Computed values

- Cs2LiVO4 in Cmc21: r²SCAN elastic constant C44 5.5 GPa, elastic constant C55 6.2 GPa, elastic constant C66 11.0 GPa